Task: estimate the HSE06 (partly with r2SCAN force constants) + T-matrix and Boltzmann transport result for the B_Ga defect in zinc-blende gallium(III) phosphide (space group F-43m) (zero net charge) (remark: the same calculation in r2SCAN missed its lab check).
Answer: defect concentration nd that lowers κL by 10% at 300 K 1.1e+19 cm⁻³ and defect concentration nd that lowers κL by 50% at 300 K 1.4e+20 cm⁻³